Calculated properties

We ran CCSD(T)//ωB97X-D3(BJ) on the gas-phase reaction WO2Cl2 + (CH3)3CNH2 → WO2((CH3)3CNH)Cl + HCl (remark: the same calculation in ωB97M-V missed its lab check on transition metals' reaction enthalpies) and found that its reaction enthalpy at 298 K is 4.9 kJ/mol.
When the gas-phase oxidative addition Rh(EtCp)(CO) + CH3CH2I → Rh(C2H5)(EtCp)I(CO) is calculated with PBE0-D3(BJ)//ωB97X-D3(BJ) (remark: the same calculation in ωB97M-V missed its lab check on transition metals' reaction enthalpies), the reaction enthalpy at 298 K is -201.5 kJ/mol.
When the gas-phase proton-transfer reaction CuI + H2O2 → Cu(OOH) + HI is calculated with PW6B95-D3(BJ)//ωB97X-D3(BJ) (remark: the same calculation in ωB97M-V missed its lab check on transition metals' reaction enthalpies), the reaction enthalpy at 298 K is 160.3 kJ/mol.
When the gas-phase formation of SiH(CH2CH3)2(CH3) and Zn(C2H5)(CH3) from SiH(CH2CH3)(CH3)2 and Zn(C2H5)2 via ligand exchange is calculated with CCSD(T)//ωB97X-D3(BJ) (remark: not checked against measurements), the reaction enthalpy at 298 K is -8.3 kJ/mol.
We ran PBE0-D3(BJ)//ωB97X-D3(BJ) on the gas-phase abstraction SiH(N(CH3)2)3 + O → Si(N(CH3)2)3 + OH and found that its reaction enthalpy at 298 K is -48.1 kJ/mol.
We ran PW6B95-D3(BJ)//ωB97X-D3(BJ) on the gas-phase protolysis Ti(CH3)2Cp2 + N2H4 → Ti(NH2NH)(CH3)2Cp + CpH (remark: the same calculation in ωB97M-V missed its lab check on transition metals' reaction enthalpies) and found that its reaction enthalpy at 298 K is 43.0 kJ/mol.
When the gas-phase formation of HfBrF3 and BBr2F from HfF4 and BBr3 via ligand exchange is calculated with PW6B95-D3(BJ)//ωB97X-D3(BJ) (remark: not checked against measurements), the reaction enthalpy at 298 K is -47.8 kJ/mol.
When the gas-phase protolysis TiHCpCl2 + H2 → TiH2CpCl + HCl is calculated with ωB97M-V//ωB97X-D3(BJ) (remark: this method missed its lab check on transition metals' reaction enthalpies), the reaction enthalpy at 298 K is 173.7 kJ/mol, the Gibbs energy of reaction at 100 °C and 1 bar is 162.1 kJ/mol, the Gibbs energy of reaction at 200 °C and 1 bar is 159.1 kJ/mol, the Gibbs energy of reaction at 300 °C and 1 bar is 156.2 kJ/mol and the Gibbs energy of reaction at 400 °C and 1 bar is 153.5 kJ/mol.
We ran PBE0-D3(BJ)//ωB97X-D3(BJ) on the gas-phase abstraction Al(CH3CH(CH3)O)(CH3)2 + NH2 → Al(CH3CH(CH3)O)(CH2)(CH3) + NH3 and found that its reaction enthalpy at 298 K is -32.1 kJ/mol.
When the gas-phase reaction Hf(CH3O)(MeCp)2(CH3) + SiH(NH2)3 → HfH(CH3O)(MeCp)(CH3) + Si(NH2)3(cyclo[C(CH3)CHCHCHCH]) (second reactant: a molecular model of a hydride on nitride; surface modeled: silicon nitride) is calculated with PBE0-D3(BJ)//ωB97X-D3(BJ) (remark: not checked against measurements), the reaction enthalpy at 298 K is 157.4 kJ/mol.
When the homogeneous gas reaction in which IrCl(CO)3 oxidatively adds SiH2Cl2 to afford Ir(SiH2Cl)Cl2(CO)3 is calculated with r2SCAN-D4//ωB97X-D3(BJ) (remark: the same calculation in ωB97M-V missed its lab check on transition metals' reaction enthalpies), the reaction enthalpy at 298 K is 21.2 kJ/mol.
We ran PW6B95-D3(BJ)//ωB97X-D3(BJ) on the protolysis reaction Ti(CH3)Cl3(g) + (CH3)2NNH2(g) → Ti(CH3N(CH3)NH)Cl3(g) + CH4(g) (remark: the same calculation in ωB97M-V missed its lab check on transition metals' reaction enthalpies) and found that its reaction enthalpy at 298 K is -169.9 kJ/mol.
We ran ωB97M-V//ωB97X-D3(BJ) on the gas-phase proton-transfer reaction GeH4 + PH3 → GeH3PH2 + H2 and found that its reaction enthalpy at 298 K is -5.0 kJ/mol, its Gibbs energy of reaction at 100 °C and 1 bar is -3.5 kJ/mol, its Gibbs energy of reaction at 200 °C and 1 bar is -3.7 kJ/mol, its Gibbs energy of reaction at 300 °C and 1 bar is -4.3 kJ/mol and its Gibbs energy of reaction at 400 °C and 1 bar is -5.2 kJ/mol.
We ran ωB97M-V//ωB97X-D3(BJ) on the homogeneous gas reaction in which MoCl4 oxidatively adds SiHCl3 to afford MoH(SiCl3)Cl4 (remark: this method missed its lab check on transition metals' reaction enthalpies) and found that its reaction enthalpy at 298 K is 149.6 kJ/mol, its Gibbs energy of reaction at 100 °C and 1 bar is 217.0 kJ/mol, its Gibbs energy of reaction at 200 °C and 1 bar is 235.3 kJ/mol, its Gibbs energy of reaction at 300 °C and 1 bar is 253.4 kJ/mol and its Gibbs energy of reaction at 400 °C and 1 bar is 271.3 kJ/mol.
When the gas-phase protolysis MoO2F2 + (CH3)2NNH2 → MoO2(CH3N(CH3)NH)F + HF is calculated with PW6B95-D3(BJ)//ωB97X-D3(BJ) (remark: the same calculation in ωB97M-V missed its lab check on transition metals' reaction enthalpies), the reaction enthalpy at 298 K is 1.7 kJ/mol.
We ran ωB97M-V//ωB97X-D3(BJ) on the gas-phase oxidative addition Pt(CH3)2(cod) + PH3 → PtH(CH3)2(PH2)(cod) (cod: 1,5-cyclooctadiene) (remark: this method missed its lab check on transition metals' reaction enthalpies; a species has a lower, rearranged form; the path may end in a higher isomer of the product) and found that its reaction enthalpy at 298 K is 42.5 kJ/mol, its Gibbs energy of reaction at 100 °C and 1 bar is 104.1 kJ/mol, its Gibbs energy of reaction at 200 °C and 1 bar is 120.7 kJ/mol, its Gibbs energy of reaction at 300 °C and 1 bar is 137.1 kJ/mol and its Gibbs energy of reaction at 400 °C and 1 bar is 153.4 kJ/mol.
When the homogeneous gas-phase step Hf(N(CH3)2)4 + OH ⟶ H2O + Hf(CH3NCH2)(N(CH3)2)3 is calculated with ωB97M-V//ωB97X-D3(BJ) (remark: this method missed its lab check on transition metals' reaction enthalpies), the reaction enthalpy at 298 K is -118.2 kJ/mol, the Gibbs energy of reaction at 100 °C and 1 bar is -126.5 kJ/mol, the Gibbs energy of reaction at 200 °C and 1 bar is -129.3 kJ/mol, the Gibbs energy of reaction at 300 °C and 1 bar is -132.1 kJ/mol and the Gibbs energy of reaction at 400 °C and 1 bar is -135.1 kJ/mol.
We ran ωB97M-V//ωB97X-D3(BJ) on the gas-phase formation of IrH(CO)3 and SiHCl3 from IrCl(CO)3 and SiH2Cl2 via ligand exchange (remark: not checked against measurements) and found that its reaction enthalpy at 298 K is -26.3 kJ/mol, its Gibbs energy of reaction at 100 °C and 1 bar is -27.3 kJ/mol, its Gibbs energy of reaction at 200 °C and 1 bar is -27.9 kJ/mol, its Gibbs energy of reaction at 300 °C and 1 bar is -28.6 kJ/mol and its Gibbs energy of reaction at 400 °C and 1 bar is -29.4 kJ/mol.
We ran ωB97M-V//ωB97X-D3(BJ) on the gas-phase oxygen atom transfer (OAT) reaction of RuH2(PF3)3 with N2O forming RuH2(O)(PF3)3 and N2 (remark: this method missed its lab check on transition metals' reaction enthalpies; a species has a lower, rearranged form; a species is a high-lying triplet, not what would really form) and found that its reaction enthalpy at 298 K is -60.0 kJ/mol, its Gibbs energy of reaction at 100 °C and 1 bar is -63.1 kJ/mol, its Gibbs energy of reaction at 200 °C and 1 bar is -64.1 kJ/mol, its Gibbs energy of reaction at 300 °C and 1 bar is -65.1 kJ/mol and its Gibbs energy of reaction at 400 °C and 1 bar is -66.3 kJ/mol.
We ran PBE0-D3(BJ)//ωB97X-D3(BJ) on the gas-phase formation of In(CH3)2F and SiF3CH3 from In(CH3)3 and SiF4 via ligand exchange (remark: not checked against measurements) and found that its reaction enthalpy at 298 K is 5.5 kJ/mol.
We ran PW6B95-D3(BJ)//ωB97X-D3(BJ) on the gas-phase insertion Mo((CH3)3CN)2Cl2 + SiF2 → Mo((CH3)3CN)2(SiClF2)Cl (remark: the same calculation in ωB97M-V missed its lab check on transition metals' reaction enthalpies) and found that its reaction enthalpy at 298 K is -153.4 kJ/mol.
When the gas-phase oxidative addition Mo(EtCp)2 + Si2H6 → Mo(EtCp)2(SiH3)2 is calculated with r2SCAN-D4//ωB97X-D3(BJ) (remark: the same calculation in ωB97M-V missed its lab check on transition metals' reaction enthalpies), the reaction enthalpy at 298 K is -169.3 kJ/mol.
When the gas-phase conversion of VCl4 to V(SiH3)Cl3 via silylation by Si2H6 with release of SiH3Cl is calculated with PW6B95-D3(BJ)//ωB97X-D3(BJ) (remark: not checked against measurements), the reaction enthalpy at 298 K is 16.7 kJ/mol.
We ran PW6B95-D3(BJ)//ωB97X-D3(BJ) on the gas-phase formation of In(CH3)2Cl and Si(CH3)4 from In(CH3)3 and SiCl(CH3)3 via ligand exchange (remark: not checked against measurements) and found that its reaction enthalpy at 298 K is -51.7 kJ/mol.
We ran ωB97M-V//ωB97X-D3(BJ) on the gas-phase proton-transfer reaction TaI5 + H2O2 → Ta(OOH)I4 + HI (remark: this method missed its lab check on transition metals' reaction enthalpies) and found that its reaction enthalpy at 298 K is -44.1 kJ/mol, its Gibbs energy of reaction at 100 °C and 1 bar is -40.1 kJ/mol, its Gibbs energy of reaction at 200 °C and 1 bar is -39.7 kJ/mol, its Gibbs energy of reaction at 300 °C and 1 bar is -39.6 kJ/mol and its Gibbs energy of reaction at 400 °C and 1 bar is -39.8 kJ/mol.
We ran ωB97M-V//ωB97X-D3(BJ) on the gas-phase ligand exchange Pt(acac)2 + SiCl4 → Pt(acac)Cl + SiCl3OC(CH3)(CHC(CH3)(O)) (acac: acetylacetonate) (remark: not checked against measurements) and found that its reaction enthalpy at 298 K is 124.1 kJ/mol, its Gibbs energy of reaction at 100 °C and 1 bar is 99.9 kJ/mol, its Gibbs energy of reaction at 200 °C and 1 bar is 93.7 kJ/mol, its Gibbs energy of reaction at 300 °C and 1 bar is 87.6 kJ/mol and its Gibbs energy of reaction at 400 °C and 1 bar is 81.4 kJ/mol.
We ran PW6B95-D3(BJ)//ωB97X-D3(BJ) on the gas-phase reaction HfCp2Cl2 + cyclo[OSiH2OSiH2OSiH2] → Hf(OSiH2OSiH2OSiH2(cyclo[CHCHCHCHCH]))CpCl2 (second reactant: a molecular model of a siloxane ring of three Si; surface modeled: silica) (remark: not checked against measurements) and found that its reaction enthalpy at 298 K is 46.9 kJ/mol.
When the gas-phase proton-transfer reaction Al(NH2)2F + NH3 → Al(NH2)3 + HF is calculated with CCSD(T)//ωB97X-D3(BJ), the reaction enthalpy at 298 K is 103.3 kJ/mol.
When the gas-phase proton-transfer reaction Ga(OH)2F + H2O → Ga(OH)3 + HF is calculated with PBE0-D3(BJ)//ωB97X-D3(BJ), the reaction enthalpy at 298 K is 25.6 kJ/mol.
When the gas-phase protolysis WH2Br3 + H2 → WH3Br2 + HBr is calculated with PBE0-D3(BJ)//ωB97X-D3(BJ) (remark: the same calculation in ωB97M-V missed its lab check on transition metals' reaction enthalpies; strong spin-orbit coupling is left out), the reaction enthalpy at 298 K is 106.5 kJ/mol.
We ran CCSD(T)//ωB97X-D3(BJ) on the gas-phase protolysis Si(CH3)3(N(CH3)2) + CH3C(O)OH → Si(CH3)3(OC(CH3)(O)) + HN(CH3)2 and found that its reaction enthalpy at 298 K is -49.2 kJ/mol.
We ran ωB97M-V//ωB97X-D3(BJ) on the gas-phase protolysis SiH3N(CH3)2 + HN(CH3)2 → SiH2(N(CH3)2)2 + H2 and found that its reaction enthalpy at 298 K is -61.2 kJ/mol, its Gibbs energy of reaction at 100 °C and 1 bar is -40.3 kJ/mol, its Gibbs energy of reaction at 200 °C and 1 bar is -34.4 kJ/mol, its Gibbs energy of reaction at 300 °C and 1 bar is -28.7 kJ/mol and its Gibbs energy of reaction at 400 °C and 1 bar is -23.2 kJ/mol.